Se3 Te1 W2 in C2/m, sheet, 2L; rev-vdW-DF2; E_vac − E_VBM 4.7 eV
(11-20)-oriented zinc germanium dinitride surface in P3m1, 7.9 Å thick; PBEsol; E_vac − E_VBM 5.2 eV